{"formula": "(V_N + O) near the interface of polar-oriented Al0.25Ga0.75N with overlying Si3N4", "case": "1.2 Å inside a-Si3N4, from interface 1, the metal face (0001) of Al0.25Ga0.75N against Si3N4", "xc": "HSE", "remark": "one site in one model; not checked against measurements", "passivation reaction energy (negative if exothermic) exchanging atoms with O2 molecules (Fermi level at mid-gap of Al0.25Ga0.75N) [eV]": -5.98, "passivation reaction energy (negative if exothermic) from H2O, releasing H2 (Fermi level at mid-gap of Al0.25Ga0.75N) [eV]": -3.37}
{"formula": "V_N + O near the Al2SiO5/GaN(0001) interface", "case": "1.5 Å into the GaN from its (0001) gallium-face interface with Al2SiO5 (interface 1)", "xc": "HISS", "remark": "one site in one model; the defect moves or rebonds away from this site; includes a wider rearrangement of the stack; not checked against measurements", "passivation reaction energy (negative if exothermic) exchanging atoms with O2 molecules (Fermi level at mid-gap of GaN) [eV]": -3.34, "passivation reaction energy (negative if exothermic) from H2O, releasing H2 (Fermi level at mid-gap of GaN) [eV]": -0.58}
{"formula": "Si dangling bond (backed by three Si) with added O near the interface of SiO2 on Si0.75Ge0.25(001) strained to Si", "case": "in the Si0.75Ge0.25, 0.8 Å away from interface 2", "xc": "HISS", "remark": "one site in one model; the site was built around H, so may be tight; a lower structure may be missing; the passivant also bonds to other atoms; not checked against measurements", "passivation reaction energy (negative if exothermic) exchanging atoms with O2 molecules (Fermi level at mid-gap of Si0.75Ge0.25) [eV]": -3.16, "passivation reaction energy (negative if exothermic) from H2O, releasing H2 (Fermi level at mid-gap of Si0.75Ge0.25) [eV]": -0.40}